## NaPF6 (R-3)
r2SCAN results
calculated density: 2.77 g/cm3
E_coh: 4.18 eV atom⁻¹
measured: NaPF6 (Fm-3m): density = 2.369 g/cm³ (298 K)